compound  case  functional  remark  initial-state O 1s binding energy relative to the average for oxygen in the defect-free film [eV]  initial-state oxygen 1s core-electron binding energy minus that of the same atom without the defect [eV]
indium zinc oxide (amorphous, 2 In per 1 Zn)  O atom (bonded to 3 In and 1 Zn; 3.57 Å from the defect) (the higher in shift of 2 such) at an O vacancy (charge +2; the missing O was bonded to 3 In; nearest metals In at 2.0 Å, In at 2.5 Å, In at 3.4 Å, In at 3.5 Å and In at 3.7 Å)  DFT (r2SCAN)  not checked against measurements; a learned potential made the glass; without the cell's charged background, about 0.2 eV higher per unit of positive charge; with the core hole its sign may differ  0.10  0.03